First-principles data

MACE-MPA-0 (machine-learned potential) run on CrAlF6 (R-3) finished: lowest optical phonon at the zone centre (negative if imaginary) = 87.56 cm⁻¹
PET-OMat-S (machine-learned potential) run on NpS2 (P4/nmm) finished: lowest optical phonon at the zone centre (negative if imaginary) = 48.10 cm⁻¹
Stillinger-Weber (force field) run on ordered HgS0.5Se0.25Te0.25 (P3m1) finished: lowest optical phonon at the zone centre (negative if imaginary) = 17.05 cm⁻¹
PET-OMat-S (machine-learned potential) run on InGa3NAs3 (P3m1) finished: lowest optical phonon at the zone centre (negative if imaginary) = 38.66 cm⁻¹